DFT results

GaCrAg2F8 (Cmmm, #65) / HISS / calculated band gap 5.12 eV
Ga2La5 (Ibam, #72) / PBEsol / formation energy from the elements -0.34 eV atom⁻¹
Al2AgAu2Ca (P-3m1, #164) / HSE06 / density of states within about 0.2 eV of the Fermi energy 0.303 states/eV per atom
NbTaFeBa3O9 (P3m1, #156) / PBEsol+SOC / density of states within about 0.4 eV of the Fermi energy 0.189 states/eV per atom / maximum atom-resolved spin moment 3.640 μ_B / largest single-atom μ_orb (magnitude) 0.093 μ_B